Task: estimate the ωB97M-V/SMD//B3LYP-D4 result for the fourth transition state in the aqueous cleavage of the Si-Si bond of SiF3-SiF3 (a cluster model of silicon) by OH⁻ (3 further explicit waters, etchant at 1 mol/L, associative path; at this point: Si-O forms and 2 H transfers).
Answer: q_IAO(central Si) 2.00 e and net atomic charge of the leaving Si from IAO population analysis 1.28 e

Q: What does r²SCAN give for Mg on Ga's site with added H near the interface of Al2O3 on Al0.25Ga0.75N(0001) (3.5 Å into the Al0.25Ga0.75N from interface 1, the Ga face, (0001), of Al0.25Ga0.75N against Al2O3) (remark: one site in one model; its depth differs with its charge; not checked against measurements)?
A: The energy change upon passivation, with atoms supplied by or released as H2 molecules and the Fermi energy at the center of the Al0.25Ga0.75N bandgap (negative when exothermic) is -0.11 eV.

Task: estimate the PBE0-D3(BJ)//ωB97X-D3(BJ) result for the protonolysis reaction Ti(CH3)Cl3 + (CH3)2NNH2 → Ti(CH3N(CH3)NH)(CH3)Cl2 + HCl in the gas phase (remark: the same calculation in ωB97M-V missed its lab check on activation energies; the saddle lies below the separated products).
Answer: ΔH‡ (298 K, singlet path, vs. separated reactants) 8.5 kJ mol⁻¹

Q: What does PBEsol on rescaled r²SCAN geometries give for a freestanding 2.84 nm thick membrane with (10-10) surface orientation, made of Ni2Al3 in P-3m1, trigonal (25 atomic layers, both faces Al-terminated, 300 K, current along [1-210]) (remark: not checked against measurements)?
A: The ballistic Landauer conductance per unit width at μ − EF = -0.2 eV is 20.5 G₀/nm, the ballistic Landauer conductance per unit width at μ − EF = -0.1 eV is 19.2 G₀/nm, the ballistic Landauer conductance per unit width at μ − EF = +0.1 eV is 20.1 G₀/nm and the ballistic Landauer conductance per unit width at μ − EF = +0.2 eV is 20.7 G₀/nm.

Task: estimate the r²SCAN+rVV10 on r²SCAN geometries result for one impact of a neutral 25 eV F atom on bare monoclinic HfO2(-111) (incident along the normal, on a line that passes 0.80 Å from O 1.2 Å below the top and 1.59 Å from Hf 1.2 Å below the top, slab at 0 K, at the moment of the greatest force on the projectile) (remark: not checked against measurements; one trajectory, not a mean).
Answer: potential energy V (zero for the slab at rest with the projectile far away) 9.33 eV

Q: What does HSE06 on r²SCAN geometries give for an In atom (bonded to 5 O at 2.05 to 2.24 Å) in amorphous oxide of In and Zn in the atomic ratio 1:3 (defect-free, quenched sample 6) (remark: such values missed their lab check, which had only other elements; a learned potential made the glass; the sign means little, as η is near 1)?
A: The ¹¹⁵In quadrupolar coupling constant C_Q is 124 MHz.

Task: estimate the HSE06 on r²SCAN geometries result for an O atom (bonded to 2 In and 2 Zn at 1.94 to 2.21 Å) in a-InGaZnO (In:Ga:Zn = 5:1:6) (defect-free, quenched sample 5) (remark: such values missed their lab check; a learned potential made the glass).
Answer: electric quadrupole coupling constant C_Q of the O-17 nucleus 1.97 MHz

Task: estimate the r²SCAN ΔSCF result for the Nb-Ge pair (Nb_Zr–Ge_Zr) in monoclinic ZrO2 in P21/c, monoclinic (charge -1, atom: Nb with 7 O at 1.92 to 2.30 Å, part of the defect) (remark: such values missed their lab check, which had only other elements; less sure, as charge may have moved towards the hole).
Answer: Nb 3d core-level binding energy shift relative to substitutional Nb on the Zr site in charge state +1 -0.89 eV and final-state contribution to the Nb 3d core-level shift relative to Nb on the Zr site in charge state +1 -0.35 eV

Q: What does HSE06 on r²SCAN geometries give for an O atom (bonded to 3 In; 3.57 Å from the defect) at interstitial H (charge +1; as a hydroxyl; nearest metals In at 2.8 Å, In at 2.9 Å, In at 2.9 Å, In at 3.0 Å and In at 3.0 Å) in a-InGaZnO (In:Ga:Zn = 10:1:1) (remark: such values missed their lab check; a learned potential made the glass; includes a lasting rearrangement of the glass)?
A: The electric quadrupole coupling constant C_Q of the O-17 nucleus is 5.17 MHz.

Q: What does r²SCAN ΔSCF on r²SCAN+rVV10 geometries give for an O atom (bonded to C, and to Cu of the surface) of intact adsorbed HCOOH on clean (111)-oriented Cu2O surface (coverage 0.81 per nm²) (remark: not checked against measurements; another termination may be more stable; the surface is metastable, as it has a lower form; partly dissociated, with a bond stretched by over 18%; includes a rearrangement of the slab)?
A: The ΔBE(O 1s) vs. O bonded to C in HCOOH(g) is -1.08 eV, the ΔBE_initial(O 1s) vs. O bonded to C in HCOOH(g) is 1.34 eV and the final-state contribution to the O 1s core-level shift relative to O bonded to C in gas-phase HCOOH is -2.42 eV.

Task: estimate the r²SCAN+rVV10 result for an O dangling bond (backed by two Hf) with F in place of the O near the interface of amorphous HfO2 on monolayer MoS2 (1.2 Å into the amorphous HfO2 from interface 2) (remark: one site in one model; not checked against measurements).
Answer: passivation reaction energy (negative if exothermic) exchanging atoms with F2 molecules and O2 molecules (Fermi level at mid-gap of monolayer MoS2) -2.41 eV

Task: estimate the r²SCAN result for substitutional Ag on the Al sublattice at the (211) twin boundary in θ-CuAl2 (most stable site, one solute atom per 0.74 nm²).
Answer: r_min(Ag–Al) measured from the solute 2.58 angstrom, r_min(Ag–Cu) measured from the solute 2.61 angstrom, net atomic charge of the Ag solute (Bader) -1.07 e and Voronoi cell volume of the Ag solute 15.9 Å3

Task: estimate the HSE06-D3(BJ)//r²SCAN+rVV10 with a ωB97M-V cluster correction result for the etch step (*Si)SiCl3 + H(g) → *Si• + SiHCl3(g) (H• breaking the last Si-Si back bond; once the site has reacted with 2 Cl2) on Si0.5Ge0.5(100)-(2×1), with one Cl on each dimer atom (at a site where one Si atom starts bonded to Cl at 2.05, Cl at 2.06, Cl at 2.06, Si at 2.46 Å, 1.22 nm² cell) (remark: r2SCAN+rVV10 missed its lab check on barriers; includes the strain of a crowded layer; one random arrangement of the alloy; semilocal DFT tends to lower or remove radicals' barriers; the saddle covers only part of the step).
Answer: intrinsic activation energy (relative to the adsorbed reactant) 0.46 eV and ETS − E_separated reactants 0.49 eV

Task: estimate the RPBE//rev-vdW-DF2 result for the reaction CH2CH* → CH2C* + H* on Si/Ti-terminated Ti5Si3(0001) (remark: the program warned about an electronic state).
Answer: Ea from the adsorbed reactant 0.66 eV

Q: What does binary-encounter-Bethe (BEB) theory on G0W0 levels//ωB97X-D3(BJ) give for gaseous MgCl(NH2) (name: amidochloromagnesium) (remark: not checked against measurements)?
A: The σ_ion (total, electron impact, 70 eV) is 9.23 Å², the σ_ion (total, electron impact, 100 eV) is 8.73 Å², the σ_ion (total, electron impact, 200 eV) is 6.66 Å², the σ_ion (total, electron impact, 500 eV) is 3.78 Å² and the σ_ion (total, electron impact, 1000 eV) is 2.26 Å².

Q: What does HSE06 give for Pd on C's site in C in Fd-3m (charge +1, spin 1/2, about C3v symmetry, nucleus: C with 4 C at 1.52 to 1.54 Å, 3.64 Å from the atom with the most spin, mean of 3 alike)?
A: The ¹³C hyperfine tensor eigenvalue with the smallest absolute value is 7.25 MHz, the ¹³C hyperfine principal value A2 (intermediate in magnitude) is 7.36 MHz, the principal ¹³C hyperfine coupling constant of largest magnitude is 11.6 MHz and the core spin-polarisation contribution to the ¹³C Fermi contact term is -1.10 MHz.

Task: estimate the ωB97M-V/SMD//B3LYP-D4 result for the first transition state in the aqueous cleavage of the Si-N bond of Si(NH2)(OH)2-N(SiH3)2 (a cluster model of silicon nitride) by F⁻ with NH4⁺ (3 further explicit waters, etchant at 1 mol/L, its parts already together, associative path; at this point: Si-F forms and H transfer).
Answer: Wiberg bond index of the Si–N bond to the leaving group 0.68, q_IAO(central Si) 1.80 e, net atomic charge of the leaving N from IAO population analysis -1.34 e and WBI of the forming Si–F bond 0.20

Q: What does HSE06 give for the Zn-Sb pair (Zn_Sn–Sb_Sn) in rutile SnO2 in P42/mnm, tetragonal (charge 0, spin 1/2, about Cs symmetry, nucleus: Sn with 6 O at 2.01 to 2.08 Å, 4.69 Å from the atom with the most spin)?
A: The Voronoi spin population of the atom is 0.000 electrons.

Q: What does HSE06 give for the Bi-Au pair (Bi_Si–Au_Si) in diamond cubic Si (charge +1, spin 3/2, about C3v symmetry, nucleus: Si with 4 Si at 2.35 to 2.36 Å, 5.92 Å from the atom with the most spin, mean of 6 alike) (remark: the ground state is unsure)?
A: The Voronoi spin population of the atom is 0.032 electrons, the s-orbital spin population in the atom's PAW sphere is 0.002 electrons, the Np↑ − Np↓ in the atom's PAW sphere is 0.013 electrons and the integrated d spin density inside the atomic PAW sphere is 0.001 electrons.

Q: What does RPBE//rev-vdW-DF2 give for dissociation of adsorbed CH3CH2CH3 into CH3CH2CH2* and H* on Al-terminated NiAl(100) (remark: not checked against measurements)?
A: The ΔEr (each adsorbed species calculated separately) is -0.38 eV.

Q: What does RPBE//rev-vdW-DF2 give for NH2 adsorbed on the (110) face of molybdenum with an existing adlayer of 2.3 EtCp/nm² (1.75 nm² cell) (remark: the same calculation in rev-vdW-DF2 missed its lab check on clean surfaces; the clean surface's cell may differ in width)?
A: The E_ads − E_ads(clean surface), positive if weaker is 0.69 eV.

Q: What does rev-vdW-DF2 give for W(s) formation from WCl6(g) and 3 Al(CH3)3(g) with 3 Al(CH3)Cl2(g) and 3 C2H6(g) as by-products (remark: this method missed its lab check, putting depositions too far uphill)?
A: The E_elec(products) − E_elec(reactants) is -7.21 eV, the reaction free energy ΔG(T = 200 °C, pi = 1 bar for each gas) is -7.93 eV, the reaction free energy ΔG(T = 300 °C, pi = 1 bar for each gas) is -8.12 eV and the reaction free energy ΔG(T = 400 °C, pi = 1 bar for each gas) is -8.29 eV.

Q: What does r²SCAN give for MoSi2 (C11b), (114)[1-10] symmetric tilt GB, Al on Si site (one solute atom per 0.81 nm²) (remark: not checked against measurements)?
A: The energy of the solute at its most stable segregation site minus that on a substitutional site in bulk MoSi2 is -0.03 eV.

Q: What does RPBE on rescaled r²SCAN geometries give for I trapped at a vacancy of Ta in TaN in P-6m2 (remark: not checked against measurements; the small cell strains the interstitial, raising its energy)?
A: The common logarithm of the vacancy content per matrix atom that puts half of the I in I–vacancy complexes at 100 °C is -132.5, the common logarithm of the vacancy content per matrix atom that puts half of the I in I–vacancy complexes at 400 °C is -73.5 and the common logarithm of the vacancy content per matrix atom that puts half of the I in I–vacancy complexes at 800 °C is -46.2.

Task: estimate the RPBE//r²SCAN+rVV10 result for the reaction N2H4 → NHNH2* + H* (dissociative adsorption) on m-WO3(001) (clean) (1.08 nm² cell) (remark: not checked against measurements; charge probably enters the slab's conduction band, so it's sensitive to the k-mesh and method).
Answer: product energy referenced to the separated reactants 0.47 eV

Q: What does r²SCAN on HSE06 geometries give for the Y-F pair (Y_Hf–F_O) in hafnon (HfSiO4) (charge -1, spin 1/2, about Cs symmetry, nucleus: Si with 3 O at 1.63 to 1.64 Å and 1 F at 1.95 Å, with the most spin) (remark: this charge is never the stable one; the isotropic part lacks core polarization)?
A: The ²⁹Si isotropic hyperfine coupling constant is -631 MHz and the anisotropic ²⁹Si hyperfine constant b (A∥ = a + 2b) is -39.3 MHz.

Q: What does HSE06 on r²SCAN geometries give for an O atom (bonded to 3 Ga; 3.38 Å from the defect) at interstitial H (charge -1; as H on metal; nearest metals Ga at 1.6 Å, Ga at 1.9 Å, Ga at 2.9 Å, Ga at 3.0 Å and Ga at 3.4 Å) in Ga2O3 with an amorphous structure (remark: such values missed their lab check; a learned potential made the glass; usually not the lowest form at this charge; includes a lasting rearrangement of the glass)?
A: The electric quadrupole coupling constant C_Q of the O-17 nucleus is 6.41 MHz.

Q: What does PBEsol on rescaled r²SCAN geometries give for one Cl atom captured by the Ta monovacancy in Ta2C in P-3m1, trigonal (Cl next to 3 Ta and 3 C, including the vacancy's formation, Cl taken from HCl with release of H2, removed Ta referred to the pure element) (remark: not checked against measurements)?
A: The solution energy without ZPE correction is 4.71 eV and the ZPE-corrected solution energy (ZPE from r2SCAN) is 4.72 eV.

Task: estimate the optB88-vdW//rev-vdW-DF2 result for Ru(acac)3 on Ru(10-15) precovered with 5.9 × 10¹⁴ Si atoms/cm² (1.69 nm² cell, acac: acetylacetonate) (remark: the same calculation in rev-vdW-DF2 missed its lab check on clean surfaces; the clean surface was searched harder than the layer; it binds differently on the clean surface).
Answer: E_ads − E_ads(clean surface), positive if weaker 3.63 eV

Q: What does r²SCAN give for Sb solute at the CSL-matched Mo(110)‖Ru(0001) interface (one solute atom per 1.05 nm², matched at 15:16 surface cells, rotated by 24.7°, Ru strained by 3% and 0.9%) (remark: not checked against measurements; an idealized interface, with no sites tried inside the Ru)?
A: The surface segregation energy, substitutional solute in bulk Mo to the Mo fracture surface, negative if bound is -2.80 eV.

Task: estimate the PBEsol on HSE06 geometries result for the Zr-Ge pair (Zr_Al–Ge_Al) in sapphire (Al2O3) (charge -1, spin 1/2, about C3 symmetry, nucleus: O with 4 Al at 1.81 to 2.02 Å, 4.2 Å from the atom with the most spin, mean of 3 alike).
Answer: isotropic hyperfine parameter a for ¹⁷O -5.16 MHz, electron–nuclear dipolar coupling constant T for ¹⁷O (A∥ = A_iso + 2T) -0.47 MHz and Voronoi spin population of the atom 0.003 electrons

Q: What does binary-encounter-Bethe (BEB) theory on G0W0 levels//ωB97X-D3(BJ) give for gaseous AsH2(SH) (name: (sulfanyl)arsine) (remark: not checked against measurements)?
A: The σ_ion (total, electron impact, 10 eV) is 0.0351 Å², the σ_ion (total, electron impact, 12 eV) is 0.762 Å², the σ_ion (total, electron impact, 15 eV) is 2.24 Å², the σ_ion (total, electron impact, 20 eV) is 4.64 Å², the σ_ion (total, electron impact, 30 eV) is 7.60 Å² and the σ_ion (total, electron impact, 50 eV) is 9.34 Å².